DFT results

We ran DFT-r2SCAN on Y3Mg2Zr2 [Cmmm] and found that its interband ε2 (0.5 eV) is 76, its interband ε2 (0.75 eV) is 50, its interband ε2 (1 eV) is 35, its interband ε2 (1.25 eV) is 29, its interband ε2 (1.5 eV) is 27 and its interband ε2 (2 eV) is 18.
We ran DFT-r2SCAN on La2Au4InGe3 [P-4m2] and found that its interband ε2 (3 eV) is 14 and its interband ε2 (5 eV) is 7.3.